First-principles data

According to B1WC, Ba₃As₂P (space group #189) has a calculated min. direct gap of 1.284 eV.
At the HSE level, BeZn₂CdS₄ (space group #111) (in the unit cell of BeZn₂CdSe₄) shows a calculated min. direct gap of 2.703 eV.
According to HSE, barium hexafluorogermanate (space group #166) has a calculated min. direct gap of 8.509 eV.
In the lab, OsP4 (h, triclinic, P-1) shows a band gap of 0.6 eV (powder, 450 to 500 K, thermal gap, twice the resistivity activation energy, resistivity vs temperature). At the HSE level, osmium tetraphosphide (space group #20) shows a calculated min. direct gap of 1.799 eV.
Measurements on Te (P3121) at ambient pressure find a band gap of 0.34 eV (bulk). At the r²SCAN level, Te (space group R-3) (at 1 GPa) shows a calculated min. direct gap of 0.757 eV.
According to r²SCAN, Pb₂SnSSe₂ (space group #107) has a calculated min. direct gap of 0.378 eV.
At the DSH level, CsKNaAs (space group #164) (in the unit cell of CsKNaP) shows a calculated min. direct gap of 1.082 eV.
At the HSE level, hafnon (hafnium silicate) (+2% equibiaxial strain in (110)) shows a calculated min. direct gap of 7.484 eV, a strain energy of 9.265 meV per atom and a half-trace of the in-plane stress tensor (compression negative) of 6.792 GPa.
According to DD-RSH-CAM, KCd₂AlS₄ (space group #121) has a calculated min. direct gap of 3.079 eV.
According to LDA, SrCuBiS₃ (space group #63) has a calculated min. direct gap of 1.552 eV.
At the WC level, MgScNO (space group #123) shows a calculated min. direct gap of 0.794 eV.
According to rSCAN, LuMgNO (space group #123) (+1% equibiaxial strain in (110)) has a calculated min. direct gap of 1.317 eV.